{"compound": "alpha-quartz O2Si", "space_group": "P3221, trigonal", "system": "C–Na complex (C(O)–Na(i)), charge 0, spin 1/2, about C1 symmetry, nucleus: O with 2 Si at 1.61 to 1.62 Å, 2.8 Å from the atom with the most spin", "method": "PBEsol on HSE06 geometries", "¹⁷O A_iso [MHz]": -8.96, "uniaxial hyperfine constant b of the oxygen-17 nucleus (A∥ = a + 2b) [MHz]": -4.72, "¹⁷O C_Q [MHz]": -4.90, "integrated spin magnetization in the atom's Voronoi volume [electrons]": 0.029}
{"compound": "Co", "space_group": "P63/mmc, hexagonal", "system": "substrate-free layer, 1.19 nm thick, parallel to the (0001) plane, 6 atomic layers, with 9.6 F atoms/nm² adsorbed in an ordered layer on the top face", "method": "PBEsol", "DOS at E_F per conductor atom [states/(eV atom)]": 0.869}